compound, symmetry, case, theory, remark, result
PtSnS3Se, "Cm, no. 8", -, N12, -, theoretical widest gap near the Fermi level 0.580 eV; theoretical gap between filled and empty levels 0.580 eV
MnSeTe, "P3m1, no. 156", "2D slab, 1 layer", SCAN+rVV10, -, net moment 1.03 μB per atom
chalcopyrite ZnGeP2, "I-42d, no. 122", "Si dopant on a Zn site (SiZn), 1 in 8", HSE06, doubtful: it includes the strain energy of another functional's geometry, substitution energy 2.52 eV
Rh2Ti, -, "thin (010)-oriented layer, about 12 Å thick, with Ta for the outermost Ti", v2-sregTM, -, work function 4.97 eV
(11-20)-oriented Hg2Cd2MgTe5 surface, "R3m, no. 160", 6.9 Å film, LDA, -, theoretical smallest direct gap 1.415 eV
Zn2Ta, "P6_3/mmc, no. 194", "In dopant on a Zn site (InZn) (6-fold site), 1 in 24", HSE06, -, density of states within about 0.4 eV of the Fermi level 0.347 states/eV per atom
Ti8C2N3, "C2/m, no. 12", -, vdW-DF3-opt1, -, density of states within about 0.4 eV of the Fermi level 0.526 states/eV per atom
BiScS2, "P1, no. 1", "neutral interstitial H (H_i), 32-atom cell, from the pure elements", HSE06, doubtful: the cell isn't fully relaxed, defect formation energy 0.52 eV
ZnPdLa4, "P4/mcc, no. 124", -, PBEsol, without LO-TO splitting, top optical phonon 133 cm⁻¹
Bi4Au3AgSr4, "P-43m, no. 215", -, AM05, -, shear modulus (Hill average) 22.69 GPa; Young's modulus (Hill average) 59.15 GPa; highest zone-centre vibration of the computed cell 141.3 cm⁻¹; energy of mixing from SrAuBi and SrAgBi in the F-43m structure 1.609 meV/atom; Poisson's ratio (Hill average) 0.303; longitudinal speed of sound in a polycrystal 3.034 km/s
(100)-oriented Na2KP surface, "Pmmn, no. 59", 14.7 Å film, PBEsol, -, ionization potential 3.20 eV
(100)-oriented Pt8Ge surface, "I4/mmm, no. 139", 12.4 Å film, r2SCAN, -, mean distance to the nearest neighbour 2.630 Å; distance between the film's outermost nuclei 11.56 Å; shortest distance between two atoms 2.456 Å
B2 RuV, -, "La dopant on a vanadium site (La_V), 1 in 16", PBEsol, -, density of states within about 0.4 eV of the Fermi level 1.398 states/eV per atom
(100)-oriented HgCsBrI2 surface, "P2_1/m, no. 11", 7.8 Å film, HISS, -, theoretical smallest direct gap 4.098 eV
WMo4S4Se6, Cm, -, N12, doubtful: it includes the strain energy of another functional's geometry, energy of formation -0.77 eV per atom
ilmenite NiTiO3, R-3, "Ge substituting for Ni, 1 in 8", PBEsol, not the ground state, net spin moment of the cell 12 μB; largest spin moment on one atom 1.395 μB
TiHfS2Se2, "P3m1, no. 156", -, rVV10, "doubtful: the average over energy may be far from the value at the Fermi level itself, and can even change the other way", density of states within about 0.4 eV of the Fermi level 0.261 states/eV per atom
Sc3Te2Se2, C2/m, "(110) surface, 7.4 Å film", PBEsol, -, work function 4.18 eV
(110)-oriented Ni2Co2GeSi3 surface, "Fmm2, no. 42", 4.4 Å film, HISS, -, theoretical band gap 0.00 eV
Mn2VSe3, "Pm, no. 6", "neutral native Mn interstitial (Mn_i), 24-atom cell, from the pure elements", SevenNet-l3i5 (machine-learned potential), doubtful: it includes the strain energy of another functional's geometry, defect formation energy 0.40 eV
Ni3Pt4TiSi8, "Pm, no. 6", "neutral Ni on the Pt site (NiPt) (site 2 of 4), 32-atom cell, from the pure elements", r2SCAN, -, defect formation energy 0.63 eV
Lu2O2Se, "P6_3/mmc, no. 194", -, vdW-DF-cx, doubtful: it includes the strain energy of another functional's geometry, energy of formation -3.24 eV per atom
Zr3S2Se4, "C2/m, no. 12", "2D slab, 1 layer", vdW-DF, doubtful, mean electron mass 0.43 electron masses
ReK3H6, "Fm-3m, no. 225", -, PBEsol+SOC, -, "largest spin moment on one atom 1.654 μB; largest orbital moment on one atom, in size 0.519 μB"
InCuPt2, "I4/mmm, no. 139", -, HSE12s, -, theoretical band gap 0.00 eV
Zn5TiHf4, "P4/mmm, no. 123", -, HISS, -, theoretical band gap 0.00 eV
δ-HfN, -, "Cd dopant on a Hf site (CdHf), 12.5% Cd", LAK, -, density of states within about 0.4 eV of the Fermi level 0.269 states/eV per atom
TeAsI, P21/m, "neutral As-on-I antisite, 24-atom cell, from the pure elements", vdW-DF3-opt1, doubtful: it includes the strain energy of another functional's geometry, defect formation energy 2.35 eV
LaMn12, I4/mmm, "neutral Mn vacancy (12-fold site), 26-atom cell, Mn-rich", PBEsol, doubtful, defect formation energy 1.60 eV
(100)-oriented TaHfSi surface, "P4/nmm, no. 129", 9.5 Å film, SCAN+rVV10, -, work function 4.31 eV
BiLa6Se5, "C2/m, no. 12", -, PBEsol, -, lowest optical phonon at the zone centre (negative if imaginary) 61.64 cm⁻¹
(001)-oriented RuLa5Te4 surface, "I4/m, no. 87", 6.4 Å film, vdW-DF3-opt2, -, work function 3.35 eV